{"compound": "trigonal VSeTe", "space_group": "P3̄m1", "system": "2D slab, 1 layer", "method": "rev-vdW-DF2", "density of states at the Fermi level [states/eV per atom]": 0.297, "spin polarization near the Fermi level [%]": -8.45, "largest local spin magnetic moment μ_spin [Bohr magnetons]": 0.897}